Simulation summary

Within PBE+D3(BJ), As substituting for Se in Sc2CuS3Se in P-6m2 (1 in 4) is found to have a substitution energy of 1.82 eV.